| compound | space group | system | functional | remark | result | expt. |
|---|---|---|---|---|---|---|
| Ag1 Ru1 | #166 | - | DFT-PBEsol | - | a 2.711 angstrom; unit cell dimension c 13.97 angstrom; theoretical density 11.70 g cm⁻³; average nearest-neighbor distance ⟨dNN⟩ 2.711 angstrom; average distance d_avg from Ag to the 12 nearest atoms 2.758 angstrom | - |
| β-gallium(II) selenide | #194 | ultrathin sheet, 1-layer slab | DFT (LDA) | - | cleaving energy 0.14 J/m² | - |
| C1 Si7(0 1 0) slab | #8 | 7.3 Å thin film | DFT-PBEsol | - | E_vac − EF 4.91 eV | - |
| As1 Ga3 Sb2(11-20) slab | #156 | 8.6 Å thin film | revPBE | - | valence band maximum below the vacuum level 4.50 eV | - |
| Mo1 Se1 Te1 | #186 | ultrathin sheet, 1-layer slab | r2SCAN+rVV10 | - | theoretical E_gap 1.42 eV | - |
| In2Ga3PAs4 | Cm | neutral As-on-In antisite (next to 1 As and 3 P), 30-atom cell | DFT-PBE | doubtful | total spin moment per cell 0.041 μ_B | - |
| Pb4 S3 Sn1 Te2 | #12 | - | PBE0 | doubtful: it includes the strain energy of another functional's geometry | formation energy referenced to the C2/m phases of Pb4SnTe5 and Pb4SnS5 36.32 meV atom⁻¹ | - |
| Ba2 Nb1 O6 Ru1 | #123 | substitutional nitrogen on the oxygen site (next to 2 Nb), 16.7% N-doped | DFT-PBEsol | doubtful | total spin moment per cell 1.147 μ_B; maximum local spin moment 0.770 μ_B | - |
| Pb3 S2 Se1(11-20) slab | #164 | 8.4 Å thin film | DFT-HSE06 | - | E_vac − E_CBM 3.17 eV | - |
| zircon-type hafnium orthosilicate | - | - | HSE06@PBE | - | theoretical largest eigenvalue gap in the neighborhood of the Fermi level 7.257 eV; theoretical highest occupied to lowest unoccupied eigenvalue gap 7.257 eV | HfSiO4 (amorphous): band gap 6.0 eV |
| MgGeO3 | C2/m | (100) surface, 12.4 Å film | DFT-PBE | - | E_vac − E_CBM 4.91 eV | - |
| F2 N2 Si1 Zr1 | - | film with its surfaces parallel to the (010) planes, ca. 7 Å thick, in the ordered crystal's own setting, outermost F sites occupied by H | HSE06@PBE | - | valence band maximum below the vacuum level 6.39 eV | - |
| Ag1 Mn2 Ni1(1 1 0) slab | #123 | 6.1 Å thin film | DFT-PBE | - | magnetization M 2.18 μB per atom | - |
| Al3 As8 B5 | #8 | - | DFT-r2SCAN | - | electronic DOS in a window of about ±0.4 eV centered on the Fermi energy 0.064 states/eV per atom | - |
| double perovskite LiBa2ReO6 | - | - | SevenNet-l3i5 (machine-learned potential) | - | formation energy from the elements -2.33 eV per atom | - |
| MoTe2 | P21/m | sheet, 2 layers | PBE+D3(BJ) | doubtful | distance between the outermost atomic planes 10.87 angstrom; average layer spacing d_avg 6.749 angstrom | - |